Simulation summary

We ran r²SCAN+rVV10 on Ba3Sb (C2/m) and found that its shear modulus is 10 GPa and its Young's modulus is 25 GPa.